Computed values

- Ir(111) + adatom, reaction Ir* + 2 HCl(g) + 3 CO(g) → IrCl2(CO)3(g) + H2(g) at the added Ir atom (originally bonded to 3 Ir), lateral cell area of 1.59 nm²: rev-vdW-DF2//r2SCAN+rVV10 (remark: not checked against measurements; its electronic state is in doubt) total reaction energy per atom removed -3.31 eV
- single Ru adatom on 1 ML pseudomorphic Nb/Mo(110): DFT (PBEsol) (remark: not checked against measurements; the added element's arrangement is assumed) activation energy for adatom hopping along the easiest direction 0.603 eV